First-principles data

Calculations on monoclinic AlRu₂Nb₆ (C2/m, No. 12) with DFT (r2SCAN) yield a ρλ product along the least favorable axis of 19.6 ×10⁻¹⁶ Ω m².